Calculations on the reaction HCl + Ge(OH)₂(SiH₃)₂ → GeCl(OH)₂(SiH₃) + SiH₄ in aqueous solution (undissociated molecules at 1 mol/L in pure water, no explicit solvent) with DLPNO-CCSD(T)/CBS//B3LYP-D4 plus ωB97M-V/SMD solvation (remark: checked against only a few measurements) yield a ΔG_rxn at 25 °C of -74.4 kJ/mol. With r²SCAN-D4/SMD//B3LYP-D4, we obtain for the aqueous cleavage of the Ge-Ge bond of Ge(OGeH3)3-GeH3 (a cluster model of germanium under its native oxide) by OH⁻ (3 further explicit waters, etchant at 1 mol/L, associative path) (remark: this method missed its lab check) a G(product complex) − G(separated reactants) at 25 °C of -1.5 kJ/mol. With transition-state theory on optB88-vdW//r²SCAN+rVV10, we obtain for the reaction O-H* + HfCp2Cl2 → O-Hf(C5H5)Cl2* + CpH (HfCp2Cl2 = dichlorobis(cyclopentadienyl)hafnium) on amorphous Al2O3 with 7.2 OH per nm² (1.11 nm² cell, gas at 10 Pa) (remark: r2SCAN+rVV10 missed its lab check on sticking probabilities; one patch of a glass that a learned potential made; the slab has a lower form; with estimated vibrations) a log10 of the site-normalised net rate (s⁻¹) at 150 °C, parallel reactions not considered of 3.4, a log10 of the site-normalised net rate (s⁻¹) at 250 °C, parallel reactions not considered of 3.7, a log10 of the site-normalised net rate (s⁻¹) at 350 °C, parallel reactions not considered of 3.0 and a log10 of the site-normalised net rate (s⁻¹) at 450 °C, parallel reactions not considered of 2.3. Calculations on an O atom (bonded to 3 Si at 1.75 to 1.88 Å; 4.6 Å from the defect's centre; 4.8 Å into the amorphous SiO2 from the interface) at an O vacancy (charge +2; 4.4 Å into the amorphous SiO2 from the interface) in a stack of a-SiO₂/a-InGaZnO₄ stack (model 2) with r²SCAN ΔSCF on HSE06 geometries (remark: atoms' shifts narrowly missed their lab check; one small model of the interface; not converged with the cell's size; includes this model's interface dipole) yield a ΔE_B(O 1s) referenced to the average line position inside the a-InGaZnO₄ layer without the defect of 4.93 eV. Calculations on an ordered monolayer of the phosphonic acid C12H11O3P (R-PO(OH)2 → RPO3H* + H*, R = biphenyl-4-yl, H* on a surface anion) on uncoated Cu₂O(111) substrate (4.84 molecules per nm², 3 per cell) with rev-vdW-DF2 (remark: a non-stoichiometric surface may be more stable; not every molecule is bonded to the surface; protons moved, so the layer isn't quite the equation's product; includes a rearrangement of the surface) yield an average number of bonds between adsorbate and surface, N_b of 0.67 per molecule and a mean bond length between adsorbate O and surface Cu of 1.89 Å. With ωB97M-V//ωB97X-D3(BJ), we obtain for gaseous AlCl2(OEt) (name: dichloro(ethoxo)aluminium) an Al 3s AO contribution to the excess-electron MO (optimized anion) of 36 %, an Al 3p AO contribution to the excess-electron MO (optimized anion) of 35 %, a Cl 3p AO contribution to the excess-electron MO (optimized anion) of 16 %, a weight of the relaxed anion's excess-electron orbital outside the span of the occupied free-atom shells of 7 % and a root-mean-square (RMS) radius of the orbital occupied by the extra electron in the geometry-optimized anion of 2.0 Å. Calculations on gaseous SeO2F (name: fluorodioxoselenium) with ωB97X-D3(BJ) yield a harm. freq. (mode 1/6, ascending) of 300 1/cm, a harm. freq. (mode 2/6, ascending) of 308 1/cm, a harm. freq. (mode 3/6, ascending) of 336 1/cm, a harm. freq. (mode 4/6, ascending) of 675 1/cm, a harm. freq. (mode 5/6, ascending) of 889 1/cm and a harm. freq. (mode 6/6, ascending) of 944 1/cm. With ωB97X-D3(BJ), we obtain for the gas-phase oxidative addition Rh(C2H4)Cp + CH3OH → RhH(C2H4)(CH3O)Cp a r_O–H (broken bond, product geometry) of 2.37 Å, a BO_Mayer(O–H) of the broken bond in the product of 0.02, a distance between the newly bonded Rh and O atoms in the product of 1.99 Å, a BO_Mayer(Rh–O) of the new bond in the product of 0.68, a distance between the newly bonded Rh and H atoms in the product of 1.53 Å and a BO_Mayer(Rh–H) of the new bond in the product of 0.82. With LDA, we obtain for Pca2₁ Hf₀.₅Zr₀.₅O₂ with 12.5% Ga on cation sites, compensated by vacancies on 3.12% of O sites ((001) film at 0% biaxial strain, one quasi-random Hf14Zr14Ga4O62 cell, single domain, axis 1 the long one and 3 along the polarization as counted from fluorite) (remark: not checked against measurements) a piezoelectric coefficient e33 of -1.49 C/m², a piezoelectric coefficient e31 of -0.81 C/m², a piezoelectric coefficient e32 of -1.69 C/m², a piezoelectric coefficient e15 of -0.05 C/m² and a piezoelectric coefficient e24 of 0.78 C/m². Calculations on Cr substituting for Si in beta-Si₃N₄ (#176) (charge -1, spin 3/2, about Cs symmetry, nucleus: Si with 4 N at 1.68 to 1.76 Å, 3.0 Å from the atom with the most spin, mean of 2 alike) with HSE (remark: the isotropic part lacks core polarization) yield a ²⁹Si HFC A_xx (principal value of smallest magnitude) of -2.20 MHz, a middle principal silicon-29 HFC value by magnitude of -2.59 MHz and a ²⁹Si principal hyperfine coupling constant of largest magnitude of -4.64 MHz. With r²SCAN ΔSCF on r²SCAN+rVV10 geometries, we obtain for an O atom (in C4H8O; bonded to C, and to Si of the surface) of reacted butanal (inserted into a surface Si-O bond) on F/a-SiO₂ at 4.1 F atoms nm⁻² (coverage 0.69 per nm²) (remark: not checked against measurements; one small patch, and a learned potential made the glass; the surface is metastable, as it has a lower form; other products may be lower) a core-level O 1s binding-energy shift (relative to O bonded to C in gaseous butanal) of 0.22 eV, an initial-state part of the O 1s shift (relative to O bonded to C in gaseous butanal) of 1.20 eV and a final-state (screening) part of the O 1s shift (relative to O bonded to C in gaseous butanal) of -0.98 eV. With r²SCAN+rVV10, we obtain for the reaction Hf(NMe2)4 → Hf(NMe2)3* + NMe2* (dissociative adsorption) on bare amorphous HfO2 (1.19 nm² cell) (remark: one patch of a glass that a learned potential made; the saddle covers only a later part of the step; the saddle may be that of another motion) a TS bond length of the new Hf-O bond of 1.99 Å, a TS bond length of the new N-Hf bond of 2.11 Å and a saddle-point distance R(Hf···N) of the bond broken in the reaction of 3.40 Å. Calculations on the reaction Pd(PF₃)₂(g) → Pd(PF₃)(g) + PF₃(g) with r²SCAN-D4//ωB97X-D3(BJ) (remark: not checked against measurements) yield a dissociation energy at 0 K of 1.47 eV. With r²SCAN + transition-state theory with r²SCAN vibrations, we obtain for Cu vacancy in Cu (Fm-3m) (remark: this method missed its lab check on diffusion in compounds, but not in pure metals) a log10(D_defect / cm² s⁻¹) at 300 °C of -8.8. Calculations on Zr₅Sn₃Se (#193) (r2SCAN structure) with r²SCAN + Boltzmann transport with a constant relaxation time (remark: this method missed its lab check on Hall coefficients for a constant mean free path; the mean Hall coefficient's sign depends on the scattering that is assumed; so anisotropic that a polycrystal's value can lie far from the mean) yield an ordinary R_H (B ∥ a, B → 0, 295 K) of 11.3 ×10⁻¹⁰ m³/C, a 295 K low-field ordinary Hall coefficient (B along c, electrons negative, holes positive) of -5.18 ×10⁻¹⁰ m³/C and an orientation-averaged normal Hall coefficient at 295 K (low field, negative for n-type conduction) of 5.79 ×10⁻¹⁰ m³/C. With rev-vdW-DF2//r²SCAN+rVV10, we obtain for the etch step *MoOF + *F → MoOF2(g) (the Mo is an adatom, and takes F from the terrace) on Mo(110) with 0.9 F per nm² on its terrace (1.12 nm² cell) (remark: not checked against measurements; the open-shell product is less sure) a reaction energy to the separated products of 4.86 eV and a desorption energy (E_des) of the gas-phase product of 4.40 eV.